m-hafnium oxide, Hᵢ–Hᵢ pair, net magnetization 1 μB (q = +1), 0 μB (q = 0), metastable geometry for q = +1 / DD-r2SCAN (remark: one charge is never the lowest (negative U); one vibration describes it poorly; such barriers missed their lab check, and real ones can be far lower) / E_b,n (classical, CC diagram, q = +1 before capture) 0.00 eV